Simulation summary

r2SCAN on r2SCAN+rVV10 geometries run on amorphous SiBCN containing 8 atomic percent hydrogen (modeled as Si28B24N54C8H10), reaction Si-C + HF → Si-F + H-C of one molecule with one Si-C bond, single bond of length 1.82 Å chosen for a low saddle-point energy, nearest neighbours 3 N and 1 C for the attacked Si, 1 B and 2 Si for the leaving C, angles to the bond at the latter 106° and 133° (remark: the same calculation in r2SCAN+rVV10 missed its lab check on reaction energies; the glass is a bond-switching model; other bonds change too; this glass's gap and easiest reactions may be those of defects; the attacked bond doesn't fully break; counted from a lower form of the glass) finished: energy of the product minus that of the free molecule plus the empty glass = -1.41 eV